{"formula": "CaPd4Al6", "sg": "P-6m2", "case": "neutral Pd vacancy (9-fold site), 33-atom cell", "xc": "PBEsol", "density of states within about 0.4 eV of the Fermi energy [states/eV per atom]": 0.357}